Simulation summary

HSE06 gives MgGa₂GeSb₄ in I4̄2m, No. 121 a calculated bandgap energy of 0.76 eV. an optimally tuned hybrid with spin-orbit coupling gives Tl2Si2O5 in Pbcn a calculated bandgap energy of 4.25 eV. an optimally tuned hybrid predicts that rutile-type magnesium hydride has a calculated bandgap energy of 6.31 eV. an optimally tuned hybrid with spin-orbit coupling gives K₂Hf₃O₆(O₂) in P2₁/m, No. 11 a calculated bandgap energy of 5.82 eV. r2SCANh predicts that Sb₂SiO₅ in Cmc2₁, No. 36 has a calculated bandgap energy of 4.38 eV. r2SCAN gives Mg₁₃GeO₁₂ in P4/nmm, No. 129 a calculated bandgap energy of 0.00 eV. HSE06 predicts that YAlTeO₆ in P312, No. 149 has a calculated bandgap energy of 5.50 eV. r2SCAN predicts that Hf3NiGe3 in C2/m has a calculated bandgap energy of 0.00 eV. HSE06 gives TcTeSe in F4̄3m, No. 216 a calculated bandgap energy of 0.36 eV. r2SCAN gives BaBi3O4SeI in Pm a calculated bandgap energy of 1.66 eV. HSE06 predicts that Y2O2Te in P-3m1 has a calculated bandgap energy of 1.50 eV. HSE06 gives Cs₃H₂I in P3̄m1, No. 164 a calculated bandgap energy of 3.64 eV.